Computed values

- Cd2 Cu1 Ga1 S4 [I-42m, No. 121], Mg-on-Cu substitution, 1 in 5: r²SCAN cell length a 5.597 Å, cell parameter along the c axis 11.39 Å, avg. dopant–NN distance (4 neighbors) 2.471 Å, lattice volume change on a per-atom basis 2.276 %